First-principles data

aqueous [Ga(C2H4NO2)(H2O)4]²⁺, octahedral, singlet, ligand bound by 1 amine N and 1 carboxyl O; ligand, in any protonation state: glycinate by ωB97M-V/SMD//B3LYP-D4 with no outer waters => HOMO energy -10.547 eV, LUMO energy (may be a diffuse state) 0.218 eV, continuum solvation energy -1090.0 kJ/mol, dipole moment (about the center of mass) 22.87 D
aqueous [TaCl6]⁻, octahedral, singlet by ωB97M-V/SMD//B3LYP-D4 with no outer waters => HOMO energy -10.427 eV, LUMO energy (may be a diffuse state) -1.216 eV, continuum solvation energy -160.3 kJ/mol, dipole moment (about the center of mass) 0.00 D
aqueous CH4O3S, singlet, protonated at sulfuryl O; ligand, in any protonation state: methanesulfonate by ωB97M-V/SMD//B3LYP-D4 with no outer waters => HOMO energy -11.734 eV, LUMO energy (may be a diffuse state) 0.897 eV, continuum solvation energy -60.9 kJ/mol, dipole moment 6.60 D
[Ru(NH<sub>3</sub>)<sub>5</sub>(H<sub>2</sub>O)]³⁺(aq), octahedral, doublet by ωB97M-V/SMD//B3LYP-D4 with no outer waters => HOMO energy -10.063 eV, LUMO energy (may be a diffuse state) -1.388 eV, continuum solvation energy -1813.5 kJ/mol, dipole moment (about the center of mass) 1.18 D
[Cu(C<sub>2</sub>O<sub>4</sub>)<sub>2</sub>(H<sub>2</sub>O)]²⁻ in aqueous solution, square pyramidal, doublet, ligand bound by 4 carboxyl O; ligand, in any protonation state: oxalate by ωB97M-V/SMD//B3LYP-D4 with no outer waters => HOMO energy -9.414 eV, LUMO energy (may be a diffuse state) -0.008 eV, continuum solvation energy -759.5 kJ/mol, dipole moment (about the center of mass) 5.97 D
[VOF<sub>5</sub>]²⁻ in aqueous solution, octahedral, singlet by ωB97M-V/SMD//B3LYP-D4 with no outer waters => HOMO energy -11.093 eV, LUMO energy (may be a diffuse state) -0.689 eV, continuum solvation energy -871.0 kJ/mol, dipole moment (about the center of mass) 3.13 D
[Cd(C<sub>3</sub>H<sub>4</sub>N<sub>2</sub>)(OH)(H<sub>2</sub>O)<sub>4</sub>]⁺(aq), octahedral, singlet, ligand bound by 1 ring N, protonated at ring N; ligand, in any protonation state: imidazole by ωB97M-V/SMD//B3LYP-D4 with no outer waters => HOMO energy -9.310 eV, LUMO energy (may be a diffuse state) 0.491 eV, continuum solvation energy -332.7 kJ/mol, dipole moment (about the center of mass) 10.22 D
aqueous [MoOF5(OH)]³⁻, pentagonal bipyramidal, doublet by ωB97M-V/SMD//B3LYP-D4 with no outer waters => HOMO energy -6.736 eV, LUMO energy (may be a diffuse state) 0.987 eV, continuum solvation energy -1888.8 kJ/mol, dipole moment (about the center of mass) 1.89 D
uncharged aqueous species [SrCl(OH)(H<sub>2</sub>O)<sub>5</sub>], distorted pentagonal bipyramidal, singlet by ωB97M-V/SMD//B3LYP-D4 with no outer waters => HOMO energy -9.637 eV, LUMO energy (may be a diffuse state) 0.382 eV, continuum solvation energy -203.8 kJ/mol, dipole moment 18.30 D
aqueous species TeO(OH)<sub>5</sub>⁻, octahedral, singlet by ωB97M-V/SMD//B3LYP-D4 with no outer waters => HOMO energy -10.301 eV, LUMO energy (may be a diffuse state) -0.011 eV, continuum solvation energy -340.0 kJ/mol, dipole moment (about the center of mass) 10.99 D
aqueous [Fe(NO3)(OH)(H2O)4]⁺, octahedral, sextet, ligand bound by 1 O; ligand, in any protonation state: nitrate by ωB97M-V/SMD//B3LYP-D4 with no outer waters (remark: a structure keeps a stray imaginary mode) => HOMO energy -10.800 eV, LUMO energy (may be a diffuse state) -1.453 eV, continuum solvation energy -429.7 kJ/mol, dipole moment (about the center of mass) 21.34 D
aqueous [La(C2O4)(H2O)7]⁺, capped square antiprismatic, singlet, ligand bound by 2 carboxyl O; ligand, in any protonation state: oxalate by ωB97M-V/SMD//B3LYP-D4 with no outer waters => HOMO energy -9.570 eV, LUMO energy (may be a diffuse state) 0.327 eV, continuum solvation energy -687.2 kJ/mol, dipole moment (about the center of mass) 34.57 D
aqueous [Zr(H2PO2)(OH)3(H2O)2], distorted octahedral, singlet, ligand bound by 1 O; ligand, in any protonation state: hypophosphite by ωB97M-V/SMD//B3LYP-D4 with no outer waters => HOMO energy -10.598 eV, LUMO energy (may be a diffuse state) 0.627 eV, continuum solvation energy -161.3 kJ/mol, dipole moment 10.01 D
uncharged aqueous species [CrOF<sub>4</sub>(H<sub>2</sub>O)], distorted octahedral, singlet by ωB97M-V/SMD//B3LYP-D4 with no outer waters => HOMO energy -12.341 eV, LUMO energy (may be a diffuse state) -4.160 eV, continuum solvation energy -33.9 kJ/mol, dipole moment 2.55 D
aqueous species Zn(C<sub>4</sub>H<sub>4</sub>O<sub>6</sub>)(OH)(H<sub>2</sub>O)<sub>3</sub>⁻, distorted trigonal bipyramidal, singlet, ligand bound by 1 carboxyl O, protonated at alcohol O ×2; ligand, in any protonation state: L-tartrate by ωB97M-V/SMD//B3LYP-D4 with no outer waters => HOMO energy -9.733 eV, LUMO energy (may be a diffuse state) 0.557 eV, continuum solvation energy -370.0 kJ/mol, dipole moment (about the center of mass) 19.96 D
aqueous [Sc(HO<sub>2</sub>)(H<sub>2</sub>O)<sub>5</sub>]²⁺ ion, distorted pentagonal bipyramidal, singlet, ligand bound by 1 O and 1 OH, protonated at coordinated O; ligand, in any protonation state: peroxide by ωB97M-V/SMD//B3LYP-D4 with no outer waters => HOMO energy -10.592 eV, LUMO energy (may be a diffuse state) 0.354 eV, continuum solvation energy -960.2 kJ/mol, dipole moment (about the center of mass) 12.72 D
uncharged aqueous species [Si(C<sub>2</sub>HO<sub>4</sub>)(OH)<sub>3</sub>(H<sub>2</sub>O)], trigonal bipyramidal, singlet, ligand bound by 1 carboxyl O, protonated at carboxyl O; ligand, in any protonation state: oxalate by ωB97M-V/SMD//B3LYP-D4 with no outer waters => HOMO energy -10.664 eV, LUMO energy (may be a diffuse state) 0.392 eV, continuum solvation energy -103.3 kJ/mol, dipole moment 9.14 D
aqueous [Fe(C4H5NO4)(H2O)3]⁺, octahedral, sextet, ligand bound by 1 amine N and 2 carboxyl O; ligand, in any protonation state: L-aspartate by ωB97M-V/SMD//B3LYP-D4 with no outer waters => HOMO energy -10.366 eV, LUMO energy (may be a diffuse state) -1.571 eV, continuum solvation energy -478.9 kJ/mol, dipole moment (about the center of mass) 23.82 D
aqueous species TeOF(OH)<sub>4</sub>⁻, octahedral, singlet by ωB97M-V/SMD//B3LYP-D4 with no outer waters => HOMO energy -10.481 eV, LUMO energy (may be a diffuse state) -0.118 eV, continuum solvation energy -300.4 kJ/mol, dipole moment (about the center of mass) 3.26 D
aqueous [Si(C6H6O7)(OH)3]⁻, trigonal bipyramidal, singlet, ligand bound by 1 alcohol O and 1 carboxyl O, protonated at carboxyl O ×2; ligand, in any protonation state: citrate by ωB97M-V/SMD//B3LYP-D4 with no outer waters => HOMO energy -10.124 eV, LUMO energy (may be a diffuse state) 0.730 eV, continuum solvation energy -276.2 kJ/mol, dipole moment (about the center of mass) 5.26 D
[VO(H<sub>3</sub>SiO<sub>4</sub>)(OH)(H<sub>2</sub>O)<sub>3</sub>]⁺(aq), distorted octahedral, singlet, ligand bound by 1 O, protonated at O ×3; ligand, in any protonation state: silicate by ωB97M-V/SMD//B3LYP-D4 with no outer waters => HOMO energy -11.539 eV, LUMO energy (may be a diffuse state) -1.190 eV, continuum solvation energy -378.9 kJ/mol, dipole moment (about the center of mass) 15.41 D
[In(HO<sub>2</sub>)<sub>2</sub>(H<sub>2</sub>O)<sub>5</sub>]⁺(aq), capped octahedral, singlet, ligand bound by 2 O, protonated at O ×2; ligand, in any protonation state: peroxide by ωB97M-V/SMD//B3LYP-D4 with no outer waters => HOMO energy -9.646 eV, LUMO energy (may be a diffuse state) 0.167 eV, continuum solvation energy -384.3 kJ/mol, dipole moment (about the center of mass) 9.82 D
aqueous [Cu(C4H4NO2)(H2O)4]⁺, square pyramidal, doublet, ligand bound by 1 amide N; ligand, in any protonation state: succinimidate by ωB97M-V/SMD//B3LYP-D4 with no outer waters => HOMO energy -10.390 eV, LUMO energy (may be a diffuse state) -0.910 eV, continuum solvation energy -328.8 kJ/mol, dipole moment (about the center of mass) 10.69 D
aqueous [Cu(C2H2N3)(H2O)], linear, singlet, ligand bound by 1 ring N; ligand, in any protonation state: 1,2,3-triazole by ωB97M-V/SMD//B3LYP-D4 with no outer waters => HOMO energy -9.055 eV, LUMO energy (may be a diffuse state) 0.634 eV, continuum solvation energy -105.2 kJ/mol, dipole moment 9.55 D